Simulation summary

LiH2AsO4 (P1) by r2SCAN+rVV10 -> crystal density 2.98 g/cm^3, cohesive energy Ec 4.05 eV/atom
body-centered cubic Ag3PO4 by GGA-PBE -> formation energy per atom -1.04 eV/atom [expt.: formation enthalpy = -1.28 eV/atom (cubic, 298 K)]
strontium calcium vanadium oxide SrCaVO4 (P4/nmm) by r2SCAN+U -> site magnetic moment (max.) 0.75 μB, μ0M 0.00 T, energy by which FM order is favored over the best competing order -71 meV per magnetic atom
cobalt platinum oxide Co2PtO5 (C2/c) by r2SCAN+U -> crystal density 7.80 g/cm^3, E_hull (compound itself excluded from the hull) 86 meV atom⁻¹
Pb2MnO2(AsO4) (P2_1/m) by r2SCAN+rVV10 -> computed bandgap 1.89 eV
Na2Mg2TeO6 (C222_1) by diffusion Monte Carlo on cohesion (with LDA's fixed nodes) -> diffusion Monte Carlo cohesive energy 4.23 eV/atom
Cs3AuO3 (C2/m) by HSE -> formation energy per atom -0.86 eV/atom
neptunium molybdenum boride NpMoB4 (Cmmm) by r²SCAN -> site magnetic moment (max.) 3.07 μB, μ0M 0.00 T, absolute value of the spin polarization at EF 0.0 %, energy by which FM order is favored over the best competing order -29 meV per magnetic atom